1. MgMoF₆ [P-31c, #163]: HSE06 (remark: doubtful) calculated widest gap near the Fermi level 2.220 eV
2. AlB2-type YSi₂, Li_Si, 6.25% Li: r2SCAN density of states within about 0.4 eV of the Fermi level 0.439 states/eV per atom
3. Ti₃Nb₃Si₄ [Amm2, #38]: r2SCAN density of states within about 0.4 eV of the Fermi level 0.372 states/eV per atom
4. Cu₂P [Fm-3m, #225], (1 1 1) surface plane, 6.2 Å film: r²SCAN+D3(BJ) calculated band gap 0.0 eV